compound	symmetry	system	functional	remark	computed band gap of the perfect crystal [eV]
CdTe	F-43m	twin lamella three spacings thick on (111), both faces together, repeated every 57 Å	HSE06 on r²SCAN geometries	not checked against measurements	1.512